First-principles data

orthorhombic Ga2InN3 in Cmc21, no. 36 (start: HSE06) was studied in G0W0@HSE06, where its lowest direct HSE06+G0W0 bandgap equals 2.66 eV and its minimum direct gap minus fundamental gap (G0W0 on HSE06) equals 0.00 eV.